Simulation summary

Q: What does GGA-PBEsol give for the band of the C-C stretch of CH bonded to two C and Ru (the lower in wavenumber of 2 such; one mode per cell) at the reacting site before the step O-Ru(C5H5)* + HCOOH → O-Ru(O2CH)* + CpH (earlier: RuCp2 binds at O-H and loses Cp as CpH) on α-cristobalite SiO2(101) slab bearing 4.9 single silanols (≡Si-OH) per square nanometer of surface (cell area 1.6 nm²)?
A: The mean length of the bonds involved in the stretch is 1.440 Å.

Q: What does rev-vdW-DF2 give for the band of the Si-N stretch of NH2 bonded to Si (mixed with the motion of the slab's own bonds; 3 modes per cell) at the reacting site after the step N-H* + SiMe3(NMe2) → N-SiMe2(NMe2)* + CH4 on β-Si3N4(0001) with 6.0 NH2 and 6.0 NH per nm² (1.5 nm² cell) (remark: the product may have lower forms)?
A: The mean length of the bonds involved in the stretch is 1.739 Å.

Task: estimate the rev-vdW-DF2 result for the band of the C-H stretch of CH bonded to two C and Ru (the lower in wavenumber of 2 such; one mode per cell) at the reacting site after the step Ru(EtCp)2 → C14H17Ru* + H* (Ru(EtCp)2 dissociates at a C-H bond of an ethyl's CH3) on Ir(111) covered by a quarter monolayer of fcc-hollow O in a (2×2) structure (cell area 1.0 nm²) (remark: the product may have lower forms).
Answer: mean length of the bonds involved in the stretch 1.093 Å

Task: estimate the GGA-PBEsol result for the band of the antisymmetric Ge-H stretch of GeH3 bonded to Si (2 modes per cell) at the reacting site after the step Ge2H6(g) → GeH3* + GeH3* (at the two atoms of one dimer (bare Si and bare Sn)) on otherwise H-covered Si(001)-2×1 (2.4 nm² cell) (remark: the product may have lower forms).
Answer: mean length of the bonds involved in the stretch 1.537 Å

Q: What does r²SCAN+rVV10 give for the band of the Mo-O stretch of O bonded to Mo (the lower in wavenumber of 2 such; one mode per cell) at the reacting site after the step O-H* + MoOCl4 → O-MoOCl3* + HCl on hydroxylated m-HfO2(-111) with 2.3 terminal and 2.3 bridging OH groups per nm² (cell area 1.3 nm²) (remark: other bonds also changed, which the equation doesn't show; the product may have lower forms)?
A: The mean length of the bonds involved in the stretch is 1.710 Å, the bond-parallel Cartesian force constant k∥ between the two bonded atoms is 41.4 eV/Å² and the proportion of the band due to the named motion is 80 %.

Task: estimate the rev-vdW-DF2 result for the band of the symmetric C-H stretch of CH3 bonded to three Mo (one mode per cell) at the reacting site after the step AlMe3 → AlMe2* + Me* on pristine Mo(110) slab (cell area 1.1 nm²) (remark: the product may have lower forms).
Answer: mean length of the bonds involved in the stretch 1.129 Å

Task: estimate the GGA-PBEsol result for the band of the antisymmetric Mo-F stretch of F bonded to Mo (one mode per cell) at the reacting site after the step O-H* + O-MoF5* → (O)2MoF4* + HF (earlier: MoF6 binds at O-H and loses F as HF) on hydroxylated α-Al2O3(0001) slab bearing 15.3 bridging OH per square nanometer of surface (cell area 1.4 nm²) (remark: the product may have lower forms).
Answer: mean length of the bonds involved in the stretch 1.934 Å

Task: estimate the r²SCAN+rVV10 result for the band of the C-H stretch of CH3 bonded to Ru and Si (the lower in wavenumber of 2 such; 2 modes per cell) at the reacting site before the step SiMe3* → SiMe2* + Me* (earlier: SiMe3(NMe2) dissociates at its bond to NMe2) on pristine Ru(0001) slab (cell area 1.0 nm²).
Answer: mean length of the bonds involved in the stretch 1.127 Å and bond-parallel Cartesian force constant k∥ between the two bonded atoms 21.0 eV/Å²

Task: estimate the GGA-PBEsol result for the band of the Ti-O stretch of OH bonded to Ga and Ti (mixed with the Ga-O stretch of O bonded to Ga and Ti; one mode per cell) at the reacting site after the step O-H* + TiCl4 → O-TiCl3* + HCl on OH-terminated amorphous InGaZnO4 (6.9 OH nm⁻²) (cell area 1.2 nm²) (remark: one small patch, and a learned potential made the glass; the product may have lower forms).
Answer: mean length of the bonds involved in the stretch 2.026 Å